Crystal	System	Theory	Remark	Quadrupole coupling C_Q of ¹⁷O [MHz]	Field-gradient asymmetry η
amorphous InGaZnO4	O atom (bonded to 1 In, 2 Ga and 1 Zn at 1.83 to 2.31 Å), defect-free, quenched sample 8	r2SCAN meta-GGA	such values missed their lab check; a learned potential made the glass	-1.97	0.42